DFT results

the W atom adsorbed on Si-terminated WSi$_{2}$(001) (C11b phase) (non-reconstructed surface, lowest-γ termination) was studied in PBEsol (remark: the same calculation in r2SCAN missed its lab check on pure metals' adatoms; its lowest form is W on Si's site plus Si adatom; a lower path may exist; this ideal face wouldn't be stable in equilibrium; may not be converged with the cell's size), where its activation energy for diffusion (formation + migration), stoichiometric crystal at 300 °C equals 2.85 eV.
Within r²SCAN, the Mo atom adsorbed on Si-terminated MoSi$_{2}$(101) (C11b phase) (non-reconstructed surface, lowest-γ termination) (remark: this method missed its lab check on pure metals' adatoms; a lower path may exist; this ideal face wouldn't be stable in equilibrium; may not be converged with the cell's size) is found to have an activation energy Q for diffusion transverse to [010], formation plus migration, at exact stoichiometry and 300 °C of 3.77 eV.